First-principles data

[PBEsol on HSE06 geometries] wurtzite ZnO [P63mc], Ag on Zn's site next to Si on Zn's site, charge +2, spin 1/2, about C1 symmetry, nucleus: Ag with 3 O at 2.06 to 2.13 Å, part of the defect and with the most spin: site spin magnetisation (Voronoi-cell integration) = 0.309 electrons
[r²SCAN on HSE06 geometries] 3C-SiC [F-43m], Zn on Si's site, 3C polytype, charge 0, spin 1, about C3v symmetry, nucleus: C with 4 Si at 1.88 to 1.89 Å, 2.95 Å from the atom with the most spin, mean of 3 alike: site spin magnetisation (Voronoi-cell integration) = 0.032 electrons